Calculated properties

* ZrHf2Ta2Co intermetallic [I-4m2]: GAM (remark: doubtful: it includes the strain energy of another functional's geometry) energy of mixing from ZrHf4Co and ZrTa4Co in the P4/mmm structure 15.78 meV/atom